First-principles data

Li3PSe3S (space group Cm) by rev-vdW-DF2 (remark: doubtful) => mean electron mass 1.10 m_e
Tl3InF4 (space group I4mm) by rVV10 => hole mass (harmonic mean over directions) 2.324 m_e, highest zone-centre vibration of the computed cell 256.6 cm⁻¹
MgLa2 (space group I4/mmm) by DFT-PBEsol => phonon-limited resistivity at 300 K 65 μΩ cm
Ga6AlAsSb6 (space group Imm2), uniaxial strain ∥ [100]: +1%, transverse dimensions constant by HISS+SOC => theoretical smallest direct gap 1.124 eV, energy relative to the unstrained cell 1.041 meV/atom, uniaxial stress, positive in tension 1.198 GPa
RbKO2 (space group C2/c), under uniaxial strain of +2.25% in the [001] direction by hybrid DFT (HSE06) => theoretical smallest direct gap 3.703 eV, energy relative to the unstrained cell 1.064 meV/atom, uniaxial stress, positive in tension 0.743 GPa
YWO4 (space group Cmmm), -3% isotropic strain within the (001) plane by DFT (r2SCAN) (remark: without LO-TO splitting) => top optical phonon 868 cm-1
PtLi2In (space group P4/mmm), in the PtAu2In lattice by HISS => density of states within about 0.2 eV of the Fermi level 0.288 states/eV per atom, mean Fermi velocity 9.580 10⁵ m/s
Al3PAs2 (space group Imm2) by DFT (LDA) => hole mass (harmonic mean over directions) 0.272 m_e